Y3Rh2In in P4/mmm, (110) surface, 7.2 Å film by LDA (remark: doubtful) -> density of states within about 0.2 eV of the Fermi energy 0.843 states/eV per atom
In₂Sc₃Se₆(010) surface in C2/m, slab thickness = 5.8 Å by GGA-PBEsol -> density of states within about 0.2 eV of the Fermi energy 0.754 states/eV per atom
Al₂CuRu(110) surface in Fm-3m, slab thickness = 8.4 Å by rev-vdW-DF2 -> density of states within about 0.2 eV of the Fermi energy 0.414 states/eV per atom
AlZn(100) surface in P4/nmm, slab thickness = 4.2 Å by LDA -> density of states within about 0.2 eV of the Fermi energy 0.511 states/eV per atom